Simulation summary

## Cu2InAlSe4 in I-4
HSE06 + spin-orbit coupling results
ratio of a-axis electrical conductivity to relaxation time at 900 K without doping: 0.00098 ×10¹⁸ per Ω m s
conductivity-to-relaxation-time ratio (undoped, c direction, 900 K): 0.00088 ×10¹⁸ per Ω m s

## AgAlGeTe4 in I-4
HSE06 + spin-orbit coupling results
intrinsic conductivity normalised by the relaxation time τ at 600 K: 0.00046 ×10¹⁸ per Ω m s
intrinsic conductivity normalised by the relaxation time τ at 900 K: 0.016 ×10¹⁸ per Ω m s

## layered monoclinic GeSe2
r2SCAN + spin-orbit coupling results
intrinsic conductivity normalised by the relaxation time τ at 900 K: 7.5e-05 ×10¹⁸ per Ω m s

## tetragonal mercury zinc selenide HgZnSe2 in I-42d
r2SCAN + spin-orbit coupling results
remark: The undoped crystal's own electrons and holes change the coefficient by 10 μV/K or more up to 10¹⁸ per cm³ at 600 K and up to 10¹⁹ at 900 K, and the second set's often at heavier doping and lower temperature too. Those values, of which some even have their sign reversed, hang on the gap, and on giving electrons and holes the same relaxation time. r2SCAN usually makes a gap too narrow. HSE06 gives these bands a gap of 0.92 eV
intrinsic conductivity normalised by the relaxation time τ at 300 K: 0.00055 ×10¹⁸ per Ω m s
intrinsic conductivity normalised by the relaxation time τ at 600 K: 0.072 ×10¹⁸ per Ω m s
intrinsic conductivity normalised by the relaxation time τ at 900 K: 0.44 ×10¹⁸ per Ω m s

## monoclinic Rb2TeSe4 in C2/m
r2SCAN + spin-orbit coupling results
remark: The undoped crystal's own electrons and holes change the coefficient by 10 μV/K or more up to 10¹⁸ per cm³ at 900 K, and the second set's often at heavier doping and lower temperature too. Those values hang on the gap, and on giving electrons and holes the same relaxation time. r2SCAN usually makes a gap too narrow. HSE06 gives these bands a gap of 1.62 eV
intrinsic conductivity normalised by the relaxation time τ at 600 K: 0.00022 ×10¹⁸ per Ω m s
intrinsic conductivity normalised by the relaxation time τ at 900 K: 0.016 ×10¹⁸ per Ω m s

## orthorhombic BaCaPb intermetallic in Pnma
r2SCAN + spin-orbit coupling results
remark: The undoped crystal's own electrons and holes change the coefficient by 10 μV/K or more up to 10¹⁹ per cm³ at 600 K and up to 10²⁰ at 900 K, and the second set's often at heavier doping and lower temperature too. Those values, of which some even have their sign reversed, hang on the gap, and on giving electrons and holes the same relaxation time. r2SCAN usually makes a gap too narrow. HSE06 gives these bands a gap of 0.38 eV
intrinsic conductivity normalised by the relaxation time τ at 300 K: 0.0063 ×10¹⁸ per Ω m s
intrinsic conductivity normalised by the relaxation time τ at 600 K: 0.32 ×10¹⁸ per Ω m s
intrinsic conductivity normalised by the relaxation time τ at 900 K: 1.3 ×10¹⁸ per Ω m s

## orthorhombic InSbS3 in Pnma
r2SCAN + spin-orbit coupling results
ratio of a-axis electrical conductivity to relaxation time at 900 K without doping: 0.00018 ×10¹⁸ per Ω m s
intrinsic electrical conductivity in the b direction divided by the relaxation time at 900 K: 0.0011 ×10¹⁸ per Ω m s
conductivity-to-relaxation-time ratio (undoped, c direction, 900 K): 0.00033 ×10¹⁸ per Ω m s

## monoclinic rhodium arsenide RhAs2 in P21/c
HSE06 + spin-orbit coupling results
largest principal value of the undoped σ/τ tensor at 600 K: 0.026 ×10¹⁸ per Ω m s
largest principal value of the undoped σ/τ tensor at 900 K: 0.48 ×10¹⁸ per Ω m s
undoped σ/τ along the second-best conducting axis at 600 K: 0.017 ×10¹⁸ per Ω m s
undoped σ/τ along the second-best conducting axis at 900 K: 0.36 ×10¹⁸ per Ω m s
undoped conductivity-to-relaxation-time ratio in the third most conductive principal direction at 600 K: 0.013 ×10¹⁸ per Ω m s
undoped conductivity-to-relaxation-time ratio in the third most conductive principal direction at 900 K: 0.28 ×10¹⁸ per Ω m s

## tetragonal In4GeSb2Te in I-42m
r2SCAN + spin-orbit coupling results
remark: The undoped crystal's own electrons and holes change the coefficient by 10 μV/K or more up to 10¹⁹ per cm³ at 300 K, up to 10¹⁹ at 600 K and up to 10¹⁹ at 900 K, and the second set's often at heavier doping and lower temperature too. Those values, of which some even have their sign reversed, hang on the gap, and on giving electrons and holes the same relaxation time. r2SCAN usually makes a gap too narrow. HSE06 gives these bands a gap of 0.22 eV
intrinsic conductivity normalised by the relaxation time τ at 300 K: 0.30 ×10¹⁸ per Ω m s
intrinsic conductivity normalised by the relaxation time τ at 600 K: 0.86 ×10¹⁸ per Ω m s
intrinsic conductivity normalised by the relaxation time τ at 900 K: 1.7 ×10¹⁸ per Ω m s

## tetragonal BaAg2SiSe4 in I-42m
r2SCAN + spin-orbit coupling results
remark: The undoped crystal's own electrons and holes change the coefficient by 10 μV/K or more up to 10¹⁸ per cm³ at 900 K, and the second set's often at heavier doping and lower temperature too. Those values hang on the gap, and on giving electrons and holes the same relaxation time. r2SCAN usually makes a gap too narrow. HSE06 gives these bands a gap of 1.21 eV
intrinsic conductivity normalised by the relaxation time τ at 600 K: 0.0025 ×10¹⁸ per Ω m s
intrinsic conductivity normalised by the relaxation time τ at 900 K: 0.044 ×10¹⁸ per Ω m s

## orthorhombic barium calcium zinc antimonide BaCaZnSb2 in Cmc21
r2SCAN + spin-orbit coupling results
remark: The undoped crystal's own electrons and holes change the coefficient by 10 μV/K or more up to 10¹⁸ per cm³ at 300 K, up to 10¹⁹ at 600 K and up to 10¹⁹ at 900 K, and the second set's often at heavier doping and lower temperature too. Those values, of which some even have their sign reversed, hang on the gap, and on giving electrons and holes the same relaxation time. r2SCAN usually makes a gap too narrow. HSE06 gives these bands a gap of 0.36 eV
conductivity-to-relaxation-time ratio (undoped, c direction, 300 K): 0.020 ×10¹⁸ per Ω m s
conductivity-to-relaxation-time ratio (undoped, c direction, 600 K): 0.37 ×10¹⁸ per Ω m s
conductivity-to-relaxation-time ratio (undoped, c direction, 900 K): 1.3 ×10¹⁸ per Ω m s

## tetragonal Al2SiO in I-42d
HSE06 + spin-orbit coupling results
ratio of a-axis electrical conductivity to relaxation time at 300 K without doping: 11 ×10¹⁸ per Ω m s
ratio of a-axis electrical conductivity to relaxation time at 600 K without doping: 14 ×10¹⁸ per Ω m s
ratio of a-axis electrical conductivity to relaxation time at 900 K without doping: 19 ×10¹⁸ per Ω m s
conductivity-to-relaxation-time ratio (undoped, c direction, 300 K): 7.9 ×10¹⁸ per Ω m s
conductivity-to-relaxation-time ratio (undoped, c direction, 600 K): 11 ×10¹⁸ per Ω m s
conductivity-to-relaxation-time ratio (undoped, c direction, 900 K): 14 ×10¹⁸ per Ω m s